Relaxed structures from a DFT study of these cases:
- bis(ethylcyclopentadienyl)ruthenium adsorbed on a full inhibitor layer of (dimethylamino)trimethylsilane (bound by SiMe3(NMe2) → SiC3H9* + C2H6N*; 1.1 per nm²) on Ru(0001), with a quarter layer of O in hcp hollows (2×2)
- the reaction Ru(EtCp)2 → C14H17Ru* + H* (by C-H scission, on the surface's metal atoms; Ru(EtCp)2 = bis(ethylcyclopentadienyl)ruthenium) at a full inhibitor layer of (dimethylamino)trimethylsilane (bound by SiMe3(NMe2) → SiC3H9* + C2H6N*; 1.1 per nm²) on Ru(0001), with a quarter layer of O in hcp hollows (2×2)
- the reaction Ru(EtCp)2 → C14H17Ru* + H* (by C-H scission, with the H going to the surface's O; Ru(EtCp)2 = bis(ethylcyclopentadienyl)ruthenium) at a full inhibitor layer of (dimethylamino)trimethylsilane (bound by SiMe3(NMe2) → SiC3H9* + C2H6N*; 1.1 per nm²) on Ru(0001), with a quarter layer of O in hcp hollows (2×2)
- the reaction [C2H6N]* + Ru(EtCp)2 → EtCp* + [C2H6N]Ru(EtCp) (Ru(EtCp)2 = bis(ethylcyclopentadienyl)ruthenium) at a full inhibitor layer of (dimethylamino)trimethylsilane (bound by SiMe3(NMe2) → SiC3H9* + C2H6N*; 1.1 per nm²) on Ru(0001), with a quarter layer of O in hcp hollows (2×2)
- bis(ethylcyclopentadienyl)ruthenium adsorbed on a full inhibitor layer of (dimethylamino)trimethylsilane (bound by SiMe3(NMe2) → SiC3H9* + C2H6N*; 1.1 per nm²), less one molecule per cell, on Ru(0001), with a quarter layer of O in hcp hollows (2×2)
- the reaction Ru(EtCp)2 → C14H17Ru* + H* (by C-H scission, on the surface's metal atoms; Ru(EtCp)2 = bis(ethylcyclopentadienyl)ruthenium) at a full inhibitor layer of (dimethylamino)trimethylsilane (bound by SiMe3(NMe2) → SiC3H9* + C2H6N*; 1.1 per nm²), less one molecule per cell, on Ru(0001), with a quarter layer of O in hcp hollows (2×2)

They can include metastable forms and reference structures, such as a clean host or a free molecule. Learned potentials proposed many of the starting structures, and made any amorphous part.

A slab (C10H30N2O7Ru112Si2), relaxed in r2SCAN+rVV10 with the first 56 atoms held:
163
Lattice="14.2712 0 0 -7.1356 12.3592 0 0 0 25" pbc="T T F"
Ru 4.077 0.589 6
Ru 11.213 0.589 6
Ru -0.51 1.471 6
Ru 6.626 1.471 6
Ru 2.039 2.354 6
Ru 9.174 2.354 6
Ru 4.587 3.237 6
Ru 11.723 3.237 6
Ru 0 4.12 6
Ru 7.136 4.12 6
Ru 2.548 5.003 6
Ru 9.684 5.003 6
Ru -2.039 5.885 6
Ru 5.097 5.885 6
Ru 0.51 6.768 6
Ru 7.645 6.768 6
Ru -4.078 7.651 6
Ru 3.058 7.651 6
Ru -1.529 8.534 6
Ru 5.607 8.534 6
Ru 1.019 9.417 6
Ru 8.155 9.417 6
Ru -3.568 10.299 6
Ru 3.568 10.299 6
Ru -1.019 11.182 6
Ru 6.116 11.182 6
Ru -5.606 12.065 6
Ru 1.529 12.065 6
Ru 5.606 0.294 8.126
Ru 12.742 0.294 8.126
Ru 1.019 1.177 8.126
Ru 8.155 1.177 8.126
Ru 3.568 2.06 8.126
Ru 10.703 2.06 8.126
Ru -1.019 2.943 8.126
Ru 6.116 2.943 8.126
Ru 1.529 3.826 8.126
Ru 8.665 3.826 8.126
Ru 4.078 4.708 8.126
Ru 11.213 4.708 8.126
Ru -0.51 5.591 8.126
Ru 6.626 5.591 8.126
Ru 2.039 6.474 8.126
Ru 9.174 6.474 8.126
Ru -2.549 7.357 8.126
Ru 4.587 7.357 8.126
Ru 0 8.239 8.126
Ru 7.136 8.239 8.126
Ru -4.587 9.122 8.126
Ru 2.548 9.122 8.126
Ru -2.039 10.005 8.126
Ru 5.097 10.005 8.126
Ru 0.51 10.888 8.126
Ru 7.645 10.888 8.126
Ru -4.077 11.771 8.126
Ru 3.058 11.771 8.126
Ru 4.075 0.595 10.219
Ru 11.227 0.607 10.227
Ru -0.524 1.46 10.244
Ru 2.052 2.356 10.24
Ru 9.19 2.359 10.239
Ru 0.001 4.123 10.244
Ru 5.095 5.883 10.221
Ru -4.085 7.647 10.224
Ru 1.017 9.41 10.21
Ru 3.556 10.267 10.249
Ru 6.639 1.44 10.259
Ru 11.71 3.22 10.288
Ru 4.554 3.251 10.268
Ru 7.17 4.161 10.27
Ru 2.562 4.99 10.251
Ru 9.672 4.988 10.275
Ru -2.031 5.895 10.258
Ru 0.49 6.774 10.262
Ru 7.631 6.758 10.263
Ru 3.062 7.661 10.284
Ru -1.526 8.503 10.274
Ru 5.586 8.526 10.252
Ru 8.174 9.419 10.254
Ru -3.611 10.308 10.274
Ru -1.001 11.204 10.274
Ru 6.116 11.185 10.265
Ru -5.59 12.063 10.269
Ru 1.512 12.052 10.279
Ru 6.111 2.937 12.249
Ru 12.715 0.287 12.32
Ru 8.095 1.102 12.348
Ru 0.972 1.216 12.295
Ru 3.565 2.122 12.344
Ru -0.984 2.956 12.315
Ru 1.542 3.793 12.315
Ru 11.258 4.694 12.291
Ru -0.54 5.639 12.308
Ru 2 6.432 12.274
Ru 9.169 6.471 12.316
Ru 7.105 8.289 12.28
Ru 5.084 9.937 12.294
Ru -2.022 10.006 12.265
Ru 7.62 10.885 12.284
Ru 3.105 11.766 12.274
Ru 5.707 0.282 12.359
Ru 10.76 2.041 12.416
Ru 4.001 4.638 12.351
Ru -2.44 7.326 12.362
Ru 4.547 7.431 12.371
Ru -0.043 8.173 12.363
Ru 2.635 9.093 12.37
Ru -4.61 9.21 12.436
Ru 0.486 10.964 12.368
Ru -4.122 11.715 12.44
Ru 8.635 3.924 12.476
Ru 6.71 5.587 12.457
O 4.139 0.653 13.545
O 9.125 2.308 13.544
O 5.002 5.888 13.527
O -4.02 7.609 13.539
O 1.026 9.41 13.513
O 11.219 0.451 13.871
O 0.584 2.702 13.9
N 7.576 4.665 14.141
N -4.345 10.45 14.104
H 6.058 3.081 14.215
H -2.235 9.993 14.306
H 7.873 10.886 14.486
H 8.937 6.186 14.733
C 6.737 3.703 14.85
C -3.147 10.22 14.905
C -5.466 10.639 15.022
C 8.261 5.454 15.171
H 2.881 4.58 15.278
H 0.011 5.466 15.272
H 1.842 11.022 15.32
H 8.441 0.347 15.368
H 3.294 2.866 15.432
H 7.354 2.994 15.412
Si 10.913 0.21 15.507
Si 0.836 3.154 15.493
H 6.047 4.226 15.522
H -2.904 11.11 15.494
H -1.335 4.37 15.575
H -3.281 9.35 15.558
H 8.621 9.724 15.598
H 4.681 10.29 15.564
H -5.263 11.469 15.708
C 2.612 3.648 15.781
C -0.299 4.588 15.849
H 8.846 4.79 15.819
H 7.519 5.983 15.783
H 5.987 11.449 15.807
C 2.029 11.997 15.777
H 10.402 2.552 15.964
H -0.223 0.984 16.062
H 12.141 2.288 16.097
C 4.949 11.228 16.061
C 11.166 1.86 16.331
C 0.485 1.653 16.55
H 1.41 1.098 16.723
H 2.776 3.778 16.857
H -0.276 4.86 16.909
H 1.845 11.904 16.853
H 4.887 11.065 17.14
H 11.076 1.79 17.418
H 0.072 1.924 17.525

A slab (C24H48N2O7Ru113Si2), relaxed in r2SCAN+rVV10 with the first 56 atoms held:
196
Lattice="14.2712 0 0 -7.1356 12.3592 0 0 0 27.5" pbc="T T F"
Ru 4.077 0.589 6
Ru 11.213 0.589 6
Ru -0.51 1.471 6
Ru 6.626 1.471 6
Ru 2.039 2.354 6
Ru 9.174 2.354 6
Ru 4.587 3.237 6
Ru 11.723 3.237 6
Ru 0 4.12 6
Ru 7.136 4.12 6
Ru 2.548 5.003 6
Ru 9.684 5.003 6
Ru -2.039 5.885 6
Ru 5.097 5.885 6
Ru 0.51 6.768 6
Ru 7.645 6.768 6
Ru -4.078 7.651 6
Ru 3.058 7.651 6
Ru -1.529 8.534 6
Ru 5.607 8.534 6
Ru 1.019 9.417 6
Ru 8.155 9.417 6
Ru -3.568 10.299 6
Ru 3.568 10.299 6
Ru -1.019 11.182 6
Ru 6.116 11.182 6
Ru -5.606 12.065 6
Ru 1.529 12.065 6
Ru 5.606 0.294 8.126
Ru 12.742 0.294 8.126
Ru 1.019 1.177 8.126
Ru 8.155 1.177 8.126
Ru 3.568 2.06 8.126
Ru 10.703 2.06 8.126
Ru -1.019 2.943 8.126
Ru 6.116 2.943 8.126
Ru 1.529 3.826 8.126
Ru 8.665 3.826 8.126
Ru 4.078 4.708 8.126
Ru 11.213 4.708 8.126
Ru -0.51 5.591 8.126
Ru 6.626 5.591 8.126
Ru 2.039 6.474 8.126
Ru 9.174 6.474 8.126
Ru -2.549 7.357 8.126
Ru 4.587 7.357 8.126
Ru 0 8.239 8.126
Ru 7.136 8.239 8.126
Ru -4.587 9.122 8.126
Ru 2.548 9.122 8.126
Ru -2.039 10.005 8.126
Ru 5.097 10.005 8.126
Ru 0.51 10.888 8.126
Ru 7.645 10.888 8.126
Ru -4.077 11.771 8.126
Ru 3.058 11.771 8.126
Ru 4.071 0.598 10.21
Ru -0.532 1.462 10.238
Ru 9.192 2.349 10.217
Ru 2.049 2.353 10.24
Ru 0.002 4.118 10.24
Ru 7.176 4.16 10.25
Ru -2.023 5.892 10.249
Ru 5.103 5.871 10.23
Ru -4.082 7.651 10.223
Ru 1.019 9.412 10.218
Ru 11.213 0.58 10.277
Ru 6.638 1.445 10.252
Ru 4.549 3.24 10.255
Ru 11.719 3.222 10.26
Ru 2.555 4.983 10.252
Ru 9.68 4.993 10.262
Ru 0.496 6.771 10.254
Ru 7.636 6.755 10.274
Ru 3.071 7.671 10.29
Ru -1.527 8.5 10.259
Ru 5.574 8.532 10.273
Ru 8.175 9.42 10.26
Ru -3.61 10.303 10.265
Ru 3.547 10.282 10.262
Ru -1.003 11.21 10.257
Ru 6.105 11.169 10.272
Ru -5.597 12.053 10.277
Ru 1.538 12.054 10.283
Ru 6.104 2.95 12.236
Ru -2.016 10.006 12.249
Ru 5.701 0.292 12.334
Ru 12.737 0.312 12.299
Ru 8.102 1.1 12.322
Ru 0.96 1.207 12.288
Ru 10.816 2.055 12.345
Ru -1.022 2.918 12.325
Ru 1.536 3.797 12.323
Ru 3.983 4.612 12.334
Ru 11.276 4.702 12.273
Ru -0.534 5.637 12.304
Ru 2.011 6.422 12.277
Ru 9.195 6.465 12.307
Ru -0.053 8.171 12.329
Ru 7.134 8.264 12.3
Ru 7.636 10.906 12.292
Ru 0.463 10.984 12.336
Ru 3.564 2.126 12.354
Ru 8.666 3.907 12.411
Ru -2.438 7.323 12.358
Ru 4.542 7.386 12.39
Ru 2.643 9.085 12.409
Ru 5.109 9.929 12.418
Ru -4.093 11.726 12.41
Ru 3.096 11.796 12.405
Ru 6.764 5.551 12.469
Ru -4.597 9.221 12.454
O 4.14 0.662 13.539
O 9.19 2.286 13.459
O -4.01 7.61 13.545
O 0.96 9.456 13.464
O 5.074 5.771 13.681
O 0.514 2.658 13.864
N 7.68 4.593 14.113
N -4.221 10.505 14.089
H 6.457 2.779 14.163
H -2.173 9.766 14.222
C 5.916 9.623 14.283
H 7.005 7.615 14.45
O 3.068 12.086 14.417
H 4.952 6.277 14.518
H 1.42 7.447 14.476
H -6.184 11.157 14.563
H 9.001 6.142 14.692
C 6.859 3.605 14.805
Ru 4.204 8.533 14.82
C -2.979 10.264 14.819
H 7.23 0.83 14.934
C 6.524 8.473 14.941
C -5.221 10.954 15.049
C 8.442 5.317 15.129
H 10.612 2.768 15.239
C 2.167 7.696 15.218
H -2.574 11.198 15.221
H 6 4.062 15.3
H 4.922 11.346 15.259
C 5.492 10.437 15.388
Si 0.573 2.789 15.522
H 7.465 3.061 15.536
H 2.929 3.526 15.523
H 0.282 5.243 15.474
H 3.16 5.736 15.528
H -4.886 11.887 15.519
H 9.153 4.642 15.616
H -3.15 9.544 15.626
H 1.786 9.858 15.64
Si 9.616 0.465 15.744
H 12.945 1.248 15.673
H 2.839 1.786 15.703
H -1.264 4.425 15.697
C 7.736 0.389 15.794
C 3.085 6.781 15.794
H -5.388 10.204 15.822
H 0.3 11.695 15.816
H 7.767 5.718 15.892
C 2.335 8.96 15.865
C 2.373 2.724 16.018
C -0.21 4.411 15.989
H 9.391 7.876 15.964
H 0.16 0.41 16.112
C 10.312 2.185 16.109
C -0.383 1.35 16.217
C 6.84 8.845 16.332
H 5.81 5.61 16.621
C 6.184 10.014 16.587
H 7.348 0.857 16.706
H 9.557 2.756 16.66
H 11.172 2.092 16.776
C 3.743 7.434 16.885
C 3.295 8.766 16.907
C 9.17 8.021 17.024
H 2.497 2.826 17.1
H -0.15 4.596 17.066
H -0.618 1.489 17.276
H 4.445 4.728 17.3
H 7.299 7.019 17.311
C 7.66 8.051 17.297
H -4.634 8.954 17.34
H 3.993 11.72 17.447
C 2.933 11.971 17.367
C 5.208 5.477 17.52
H 6.14 10.518 17.545
H 9.643 7.211 17.582
H 3.647 9.513 17.597
H 2.335 11.087 17.581
C 4.591 6.801 17.934
H 9.853 0.341 18.155
H 5.857 5.076 18.3
H 5.353 7.51 18.26
H 7.489 8.444 18.304
H 3.943 6.642 18.806

A slab (C24H48N2O7Ru113Si2), relaxed in r2SCAN+rVV10 with the first 56 atoms held:
196
Lattice="14.2712 0 0 -7.1356 12.3592 0 0 0 27.5" pbc="T T F"
Ru 4.077 0.589 6
Ru 11.213 0.589 6
Ru -0.51 1.471 6
Ru 6.626 1.471 6
Ru 2.039 2.354 6
Ru 9.174 2.354 6
Ru 4.587 3.237 6
Ru 11.723 3.237 6
Ru 0 4.12 6
Ru 7.136 4.12 6
Ru 2.548 5.003 6
Ru 9.684 5.003 6
Ru -2.039 5.885 6
Ru 5.097 5.885 6
Ru 0.51 6.768 6
Ru 7.645 6.768 6
Ru -4.078 7.651 6
Ru 3.058 7.651 6
Ru -1.529 8.534 6
Ru 5.607 8.534 6
Ru 1.019 9.417 6
Ru 8.155 9.417 6
Ru -3.568 10.299 6
Ru 3.568 10.299 6
Ru -1.019 11.182 6
Ru 6.116 11.182 6
Ru -5.606 12.065 6
Ru 1.529 12.065 6
Ru 5.606 0.294 8.126
Ru 12.742 0.294 8.126
Ru 1.019 1.177 8.126
Ru 8.155 1.177 8.126
Ru 3.568 2.06 8.126
Ru 10.703 2.06 8.126
Ru -1.019 2.943 8.126
Ru 6.116 2.943 8.126
Ru 1.529 3.826 8.126
Ru 8.665 3.826 8.126
Ru 4.078 4.708 8.126
Ru 11.213 4.708 8.126
Ru -0.51 5.591 8.126
Ru 6.626 5.591 8.126
Ru 2.039 6.474 8.126
Ru 9.174 6.474 8.126
Ru -2.549 7.357 8.126
Ru 4.587 7.357 8.126
Ru 0 8.239 8.126
Ru 7.136 8.239 8.126
Ru -4.587 9.122 8.126
Ru 2.548 9.122 8.126
Ru -2.039 10.005 8.126
Ru 5.097 10.005 8.126
Ru 0.51 10.888 8.126
Ru 7.645 10.888 8.126
Ru -4.077 11.771 8.126
Ru 3.058 11.771 8.126
Ru 4.07 0.596 10.212
Ru -0.532 1.463 10.24
Ru 2.049 2.353 10.241
Ru 9.191 2.35 10.22
Ru 0.002 4.118 10.24
Ru -2.024 5.892 10.249
Ru 5.104 5.87 10.228
Ru -4.081 7.65 10.223
Ru 1.017 9.413 10.217
Ru 11.212 0.581 10.278
Ru 6.638 1.446 10.254
Ru 4.549 3.238 10.255
Ru 11.719 3.222 10.262
Ru 7.177 4.159 10.252
Ru 2.555 4.982 10.25
Ru 9.68 4.992 10.264
Ru 0.496 6.772 10.254
Ru 7.639 6.754 10.272
Ru 3.068 7.671 10.288
Ru -1.526 8.5 10.26
Ru 5.575 8.531 10.265
Ru 8.176 9.421 10.26
Ru -3.611 10.304 10.266
Ru 3.542 10.283 10.257
Ru -1.002 11.21 10.259
Ru 6.106 11.171 10.268
Ru -5.596 12.053 10.28
Ru 1.536 12.055 10.285
Ru 6.104 2.949 12.236
Ru -2.014 10.005 12.249
Ru 5.702 0.293 12.337
Ru 12.738 0.312 12.299
Ru 8.1 1.101 12.326
Ru 0.961 1.206 12.291
Ru 10.814 2.056 12.348
Ru -1.021 2.918 12.326
Ru 1.537 3.798 12.325
Ru 3.982 4.611 12.331
Ru 11.277 4.703 12.275
Ru -0.533 5.638 12.304
Ru 2.011 6.422 12.275
Ru 9.196 6.464 12.307
Ru -0.047 8.173 12.333
Ru 7.133 8.267 12.296
Ru 7.635 10.906 12.294
Ru 0.466 10.98 12.341
Ru 3.566 2.123 12.355
Ru 8.664 3.91 12.426
Ru -2.437 7.321 12.358
Ru 4.542 7.388 12.376
Ru 2.639 9.082 12.411
Ru 5.102 9.935 12.391
Ru -4.093 11.724 12.422
Ru 3.095 11.796 12.402
Ru 6.766 5.551 12.458
Ru -4.592 9.217 12.454
O 4.142 0.66 13.544
O 9.187 2.286 13.465
O -4.008 7.606 13.546
O 0.964 9.456 13.48
O 5.087 5.771 13.664
O 0.518 2.665 13.863
N 7.666 4.619 14.127
N -4.188 10.483 14.095
H 6.256 2.941 14.218
H -2.139 9.724 14.202
C 5.894 9.653 14.25
H 7.016 7.653 14.384
O 3.096 12.111 14.407
H 4.988 6.29 14.495
H 1.397 7.469 14.533
H -6.162 11.027 14.639
H 8.963 6.195 14.718
C 6.841 3.654 14.847
Ru 4.219 8.53 14.807
C -2.937 10.231 14.804
C 6.528 8.504 14.885
H 7.245 0.835 14.967
C 8.39 5.374 15.149
C -5.172 10.891 15.089
C 2.185 7.668 15.247
H -2.521 11.158 15.211
H 10.576 2.773 15.268
H 4.9 11.352 15.258
H 3.205 5.7 15.373
C 5.484 10.45 15.37
Si 0.574 2.767 15.524
H 7.471 3.016 15.473
H 6.097 4.164 15.471
H 0.337 5.227 15.53
H -4.87 11.844 15.541
H 2.834 1.751 15.629
H 2.936 3.501 15.641
H -3.105 9.506 15.611
H 12.903 1.276 15.659
H -1.23 4.439 15.709
H 9.08 4.715 15.686
C 3.14 6.729 15.704
C 7.754 0.344 15.799
Si 9.632 0.448 15.751
H 1.824 9.794 15.811
H 0.324 11.648 15.755
H 7.674 5.787 15.869
H -5.25 10.138 15.876
H 0.108 0.383 16.018
C 2.367 2.654 16.033
C -0.181 4.395 16.017
C 2.392 8.891 15.955
C 10.28 2.183 16.135
C -0.409 1.33 16.182
C 6.907 8.893 16.255
H 8.824 8.04 16.522
C 6.236 10.046 16.541
H 7.364 0.755 16.737
H 9.504 2.737 16.674
H 11.134 2.113 16.812
C 3.9 7.331 16.758
C 3.424 8.649 16.919
H 5.56 6.018 17.009
H 2.473 2.639 17.122
H -0.135 4.552 17.098
C 7.905 8.186 17.108
H -0.613 1.426 17.253
H 7.565 7.171 17.337
C 2.995 11.93 17.348
H 4.066 11.73 17.413
H 6.246 10.581 17.481
H 2.449 11.009 17.547
C 4.881 6.618 17.625
H 3.822 9.364 17.621
H 3.555 4.963 18.094
H 9.886 0.265 18.159
H 5.493 7.348 18.158
H -5.669 9.916 18.221
C 8.226 8.908 18.41
C 4.159 5.705 18.619
H 8.981 8.365 18.978
H 7.337 9.003 19.037
H 4.874 5.177 19.251
H 3.493 6.283 19.262

A slab (C15H33NO7Ru112Si2), relaxed in r2SCAN+rVV10 with the first 56 atoms held:
170
Lattice="14.2712 0 0 -7.1356 12.3592 0 0 0 27.5" pbc="T T F"
Ru 4.077 0.589 6
Ru 11.213 0.589 6
Ru -0.51 1.471 6
Ru 6.626 1.471 6
Ru 2.039 2.354 6
Ru 9.174 2.354 6
Ru 4.587 3.237 6
Ru 11.723 3.237 6
Ru 0 4.12 6
Ru 7.136 4.12 6
Ru 2.548 5.003 6
Ru 9.684 5.003 6
Ru -2.039 5.885 6
Ru 5.097 5.885 6
Ru 0.51 6.768 6
Ru 7.645 6.768 6
Ru -4.078 7.651 6
Ru 3.058 7.651 6
Ru -1.529 8.534 6
Ru 5.607 8.534 6
Ru 1.019 9.417 6
Ru 8.155 9.417 6
Ru -3.568 10.299 6
Ru 3.568 10.299 6
Ru -1.019 11.182 6
Ru 6.116 11.182 6
Ru -5.606 12.065 6
Ru 1.529 12.065 6
Ru 5.606 0.294 8.126
Ru 12.742 0.294 8.126
Ru 1.019 1.177 8.126
Ru 8.155 1.177 8.126
Ru 3.568 2.06 8.126
Ru 10.703 2.06 8.126
Ru -1.019 2.943 8.126
Ru 6.116 2.943 8.126
Ru 1.529 3.826 8.126
Ru 8.665 3.826 8.126
Ru 4.078 4.708 8.126
Ru 11.213 4.708 8.126
Ru -0.51 5.591 8.126
Ru 6.626 5.591 8.126
Ru 2.039 6.474 8.126
Ru 9.174 6.474 8.126
Ru -2.549 7.357 8.126
Ru 4.587 7.357 8.126
Ru 0 8.239 8.126
Ru 7.136 8.239 8.126
Ru -4.587 9.122 8.126
Ru 2.548 9.122 8.126
Ru -2.039 10.005 8.126
Ru 5.097 10.005 8.126
Ru 0.51 10.888 8.126
Ru 7.645 10.888 8.126
Ru -4.077 11.771 8.126
Ru 3.058 11.771 8.126
Ru 4.082 0.591 10.224
Ru -0.533 1.475 10.249
Ru 9.177 2.348 10.227
Ru -0.003 4.114 10.222
Ru -4.078 7.649 10.22
Ru 5.597 8.531 10.237
Ru 3.571 10.294 10.234
Ru 11.22 0.605 10.252
Ru 6.638 1.444 10.259
Ru 2.048 2.365 10.259
Ru 4.547 3.245 10.268
Ru 11.726 3.209 10.261
Ru 7.167 4.162 10.264
Ru 2.552 4.973 10.257
Ru 9.662 4.986 10.264
Ru -2.027 5.9 10.255
Ru 5.1 5.886 10.251
Ru 0.48 6.766 10.257
Ru 7.631 6.755 10.274
Ru 3.073 7.654 10.263
Ru -1.524 8.502 10.268
Ru 1.02 9.419 10.266
Ru 8.168 9.428 10.254
Ru -3.587 10.298 10.282
Ru -0.994 11.193 10.29
Ru 6.123 11.188 10.252
Ru 1.508 12.048 10.279
Ru -5.601 12.052 10.251
Ru 12.73 0.317 12.302
Ru 8.121 1.12 12.331
Ru 0.975 1.154 12.271
Ru -1.074 2.878 12.346
Ru 6.105 2.945 12.251
Ru 11.223 4.698 12.263
Ru 2.009 6.443 12.26
Ru 9.162 6.461 12.311
Ru 7.145 8.286 12.291
Ru 2.664 9.109 12.335
Ru -2.038 10.011 12.327
Ru 5.082 9.988 12.285
Ru 7.687 10.892 12.3
Ru -4.163 11.722 12.346
Ru 3.098 11.786 12.275
Ru 5.677 0.316 12.353
Ru 10.807 2.033 12.376
Ru 3.505 2.162 12.364
Ru 1.598 3.807 12.361
Ru 8.636 3.899 12.443
Ru 3.999 4.647 12.357
Ru -0.553 5.657 12.353
Ru -2.467 7.324 12.363
Ru 4.574 7.428 12.363
Ru -0.055 8.134 12.352
Ru -4.625 9.224 12.359
Ru 6.732 5.573 12.47
Ru 0.459 10.984 12.486
O 1.064 9.308 13.438
O 4.026 0.635 13.484
O 9.223 2.283 13.532
O 5.028 5.853 13.535
O -4.058 7.686 13.516
O -0.022 4.104 13.73
O 4.261 8.934 13.95
N 7.635 4.613 14.146
H 6.004 3.155 14.215
C -1.96 10.46 14.516
H -2.962 10.864 14.622
H 7.216 8.632 14.693
C -0.794 11.345 14.692
H 6.245 0.067 14.752
C 6.775 3.666 14.846
H 9.046 6.083 14.754
H 6.429 7.091 15.133
C 8.486 5.241 15.164
C -1.621 9.238 15.182
H 2.228 10.864 15.207
H 8.492 0.833 15.271
H 7.367 2.884 15.332
H -2.283 8.387 15.262
Si -0.072 4.103 15.415
C 6.553 8.135 15.428
H 5.958 11.199 15.425
H 11.763 3.773 15.477
H 9.198 4.501 15.55
H -2.11 5.498 15.459
H 0.915 6.357 15.47
Si 4.897 8.988 15.493
C 0.153 10.646 15.492
H -0.306 1.655 15.589
H 1.397 2.128 15.579
H 6.164 4.193 15.589
H 2.159 5.113 15.617
C -0.359 9.362 15.754
H 4.259 11.382 15.846
C -1.824 4.528 15.878
C 1.153 5.397 15.941
C 0.408 2.394 15.964
H 7.876 5.607 15.997
C 5.142 10.762 16.008
C 1.477 11.143 15.961
C 8.672 0.287 16.198
H 3.708 6.992 16.276
H 0.171 8.59 16.297
H 7.088 8.168 16.382
H 2.696 8.423 16.464
H 9.658 0.588 16.558
C 3.714 8.043 16.576
H 7.929 0.596 16.938
H 1.754 10.598 16.868
H -1.96 4.569 16.962
H 1.172 5.544 17.024
H 0.437 2.317 17.054
H 5.41 10.822 17.068
H 3.985 8.095 17.633
